Simulation summary

Formula & Symmetry & Method & Result \\
\hline
GaAu3La3 & C2/m & r²SCAN & bulk resistivity times mean free path along the axis where the product is largest 40.5 ×10⁻¹⁶ Ω m² \\
FeScP & P21/m & r²SCAN & bulk resistivity times mean free path along the axis where the product is largest 60.2 ×10⁻¹⁶ Ω m²; transport spin polarisation -45 % \\
SnGa4Mg & P-1 & r²SCAN & bulk resistivity times mean free path along the axis where the product is largest 21.5 ×10⁻¹⁶ Ω m² \\
NbTaSi & Fmmm & r²SCAN & bulk resistivity times mean free path along the axis where the product is largest 21.0 ×10⁻¹⁶ Ω m² \\
Al3Au5 & Cm & r²SCAN & bulk resistivity times mean free path along the axis where the product is largest 34.2 ×10⁻¹⁶ Ω m² \\
Ru2B3 & P63/mmc & r²SCAN & bulk resistivity times mean free path along the axis where the product is largest 19.4 ×10⁻¹⁶ Ω m² \\
CoYLa3 & C2/m & r²SCAN & bulk resistivity times mean free path along the axis where the product is largest 30.7 ×10⁻¹⁶ Ω m² \\
HfPt9Sn2 & P4/mmm & r²SCAN & bulk resistivity times mean free path along the axis where the product is largest 50.3 ×10⁻¹⁶ Ω m² \\
SnAg6Mg5 & Cmmm & r²SCAN & bulk resistivity times mean free path along the axis where the product is largest 18.5 ×10⁻¹⁶ Ω m² \\
Ca8Pd2Al & C2/m & r²SCAN & bulk resistivity times mean free path along the axis where the product is largest 33.3 ×10⁻¹⁶ Ω m² \\
ZnZrSc2 & Imm2 & r²SCAN & bulk resistivity times mean free path along the axis where the product is largest 19.3 ×10⁻¹⁶ Ω m² \\
GaNi2Sc4Ge4 & C2/m & r²SCAN & bulk resistivity times mean free path along the axis where the product is largest 58.3 ×10⁻¹⁶ Ω m² \\